{"compound": "Hf2PbGeO8", "space_group": "Cmmm", "method": "DFT (LDA)", "electron effective mass m* [m0]": 0.26}
{"compound": "SrZnAsI", "space_group": "R-3m", "method": "mTASK", "electron effective mass m* [m0]": 0.16}